β-FeB [Pnma]
functional: r2SCAN0
net magnetic moment μ: 1.50 μB/atom
experiment: saturation moment per atom = 0.56 μB (extrapolated to 0 K)

L21 SnVNi2
functional: r2SCAN0
remark: in its own antiferromagnetic order
net magnetic moment μ: 0.00 μB/atom

tugarinovite (MoO2)
functional: vdW-DF3-opt2
net magnetic moment μ: 0.00 μB/atom

L12 AlZr3
functional: optB86b-vdW
net magnetic moment μ: 0.00 μB/atom

cubic GaVNi2 [No. 225]
functional: BLYP
net magnetic moment μ: 0.00 μB/atom

monoclinic MnCuO2 [No. 12]
functional: HSE06
remark: in its own antiferromagnetic order
net magnetic moment μ: 0.00 μB/atom

tetragonal KO2 [No. 139]
functional: MS2
remark: in its own antiferromagnetic order
net magnetic moment μ: 0.00 μB/atom

tetragonal Mn2BaAs2 [No. 139]
functional: revPBE+D3
remark: in its own antiferromagnetic order
net magnetic moment μ: 0.00 μB/atom